GGA-PBEsol predicts that monoclinic Mg2ZnN2 (100) in No. 12 (13.9 Å film) has an electron affinity of 3.7 eV.
LDA gives rhombohedral ScZrN2 in No. 166 a density of states within about 0.2 eV of the Fermi level of 0.246 states/eV per atom and a mean Fermi velocity of 8.076 10⁵ m/s.
r²SCAN gives the (101) surface of Sr2Pd in I4/mcm (5.1 Å film) a work function of 2.5 eV.
r²SCAN gives orthorhombic ordered Hf0.75Ti0.25N in No. 65 a lattice constant a of 6.287 Å, a lattice constant b of 8.915 Å and a lattice constant c of 3.161 Å.
HSE gives cubic BeZn3S4 in No. 215 a calculated band gap of 3.9 eV.
HSE gives orthorhombic ordered In0.6Ga0.4As0.2Sb0.8 (100) in No. 44 (6.7 Å film) (remark: doubtful: it includes the strain energy of another functional's geometry) a surface energy of 0.5 J/m2.
GGA-PBEsol gives tetragonal Ag2AlBSe4 in No. 82 a shear modulus (Hill average) of 17.70 GPa, a Young's modulus (Hill average) of 49.07 GPa, an elastic constant C11 of 95.88 GPa, an elastic constant C12 of 62.90 GPa and an elastic constant C13 of 61.74 GPa.
GGA-PBEsol predicts that tetragonal ordered RhNiAs0.5P0.5 in No. 99 has a density of states within about 0.4 eV of the Fermi level of 0.240 states/eV per atom, a shear modulus (Hill average) of 82.71 GPa, a Young's modulus (Hill average) of 221.8 GPa, an elastic constant C11 of 298.6 GPa, an elastic constant C12 of 187.8 GPa and an elastic constant C13 of 179.2 GPa.
HSE predicts that Nb substituting for V (14-fold site) in V8W in I4/mmm (1 in 24) has a substitution energy of 0.2 eV.
HSE gives the point defect Cl_O (site 5 of 8) in monoclinic Mg2Sc3GaO8 in No. 8 (1 in 16) a calculated widest gap near the Fermi level of 4.590 eV and a calculated gap between filled and empty levels of 0.000 eV.
HISS predicts that orthorhombic ordered MnAl2.5Ga0.5 in No. 65 (remark: doubtful) has a volume of 16 Å³/atom.
HSE gives orthorhombic LaPtGe2 (001) in No. 63 (11.0 Å film) a density of states within about 0.2 eV of the Fermi level of 0.412 states/eV per atom.
HSE gives the point defect Se_S (site 2 of 2) in rhombohedral Sc3InS6 in No. 146 (1 in 24) a lattice constant a of 6.503 Å, a lattice constant c of 17.59 Å, a mean distance from the doped site to its 4 nearest neighbours of 2.674 Å and a change in volume per atom of 0.540 %.
HSE predicts that orthorhombic Fe3RuCo2Ni2 in No. 42 (remark: doubtful: it includes the strain energy of another functional's geometry) has an energy of formation of 0.0 eV/atom.
PBEsol+DMFT gives LaRuRhSiP in C2 a calculated band gap of 0.0 eV.
r²SCAN predicts that tetragonal Ti4NbGe3 (101) in No. 140 (9.0 Å film) has a calculated band gap of 0.0 eV.